{"formula": "NMe3 adsorbed on Si(100)-(2×1), with one H on each dimer atom", "case": "coverage 0.85 per nm², intact", "xc": "r²SCAN+rVV10", "shortest nonbonded H···H distance between adsorbate and surface [Å]": 2.27}